Calculated properties

DFT (PBEsol) predicts that the band of the antisymmetric deformation of GeH3 bonded to Ge (4 modes per cell) at the reacting site after the step Ge2H6(g) → GeH3* + GeH3* (at neighbouring atoms of two dimers in one row (bare Ge and bare Ge)) on (001) face of silicon (2×1 structure, rest of the surface covered with H) (2.4 nm² supercell) (remark: the product may have lower forms) has a harmonic band position averaged over modes with intensities as weights of 837 cm^-1. r2SCAN+rVV10//rev-vdW-DF2 gives the reaction Ru(PhEt)(chd)* + O* → Ru(cyclo[C(CH2CH2)CHCHCHCHCH])(chd)* + OH* on Ru(10-15) (PhEt: ethylbenzene, chd: 1,3-cyclohexadiene) (remark: this method puts whole depositions too far uphill; a bond is so stretched that an adsorbate may be little more than its pieces) a reaction energy for separately adsorbed reactants and products of 0.43 eV. r2SCAN+rVV10 gives the band of the Si-C stretch of CH2 bonded to C and Si (mixed with the skeletal bend at Si bonded to C, two Cl and O; one mode per cell) at the reacting site after the step O-H* + Si(nPr)Cl3 → O-Si(nPr)Cl2* + HCl on a-SiO₂ with 4.1 surface OH sites per nm² (1.5 nm² supercell) (remark: not checked against measurements; one small patch, and a learned potential made the glass; the product may have lower forms) an absolute IR intensity A per cell (E-field perpendicular to the surface) of 2.8 km/mol. ωB97M-V//ωB97X-D3(BJ) gives the gas-phase ligand exchange SiCl4 + Al(N(CH3)2)3 → SiCl3N(CH3)2 + Al(N(CH3)2)2Cl an Eckart tunneling coefficient of the highest-lying transition state at 100 °C of 1, an Eckart tunneling coefficient of the highest-lying transition state at 200 °C of 1, an Eckart tunneling coefficient of the highest-lying transition state at 300 °C of 1 and an Eckart tunneling coefficient of the highest-lying transition state at 400 °C of 1. r2SCAN+rVV10 gives Se vacancy filled by O₂ in a freestanding 2H-WSe₂ monolayer (remark: such values missed their lab check) an E(0/1−) - E_VBM of 1.95 eV, an E_CBM - E(0/1−) of -0.25 eV and a (0/-1) charge transition level relative to the vacuum level of -3.39 eV. DFT (r2SCAN) predicts that a Zn atom (bonded to 4 O; 3.62 Å from the defect) at an O vacancy (charge 0; the missing O was bonded to 2 In and 1 Ga; nearest metals Ga at 1.2 Å, In at 1.8 Å, In at 2.6 Å, Ga at 3.3 Å and Zn at 3.6 Å) in amorphous InGaZnO₄ with a low mass density of 5.53 g cm⁻³ (remark: such values missed their lab check; a learned potential made the glass) has a zinc-67 quadrupolar coupling C_Q of 20.0 MHz and a quadrupole asymmetry parameter η of 0.62. DFT (r2SCAN) predicts that polar o-HfO₂ with 12.5% of the cations replaced by Y and 3.12% of the O sites left vacant as compensation (zero stress, single Hf₂₈Y₄O₆₂ SQS cell, homogeneous polarization switching with polar and spacer layers interchanged) (remark: not checked against measurements) has a polarization reversal barrier of 48.8 meV per formula unit, an energy offset of the reversed-polarization state from the starting state, without dopant migration of 39.8 meV per formula unit and a P_sp (half the switching charge along c) of 41.2 μC/cm². scalar-relativistic r2SCAN predicts that an isolated system of one neutral calcium atom and one neutral krypton atom (in the lowest electronic state located) has a gap from the lowest to the next electron configuration found with the atoms 0.4 Å apart of 0.55 eV, a gap from the lowest to the next electron configuration found with the atoms 0.9 Å apart of 0.13 eV, a gap from the lowest to the next electron configuration found with the atoms 1 Å apart of 0.42 eV, a gap from the lowest to the next electron configuration found with the atoms 1.1 Å apart of 0.13 eV, a gap from the lowest to the next electron configuration found with the atoms 1.2 Å apart of 0.13 eV and a gap from the lowest to the next electron configuration found with the atoms 1.3 Å apart of 0.52 eV.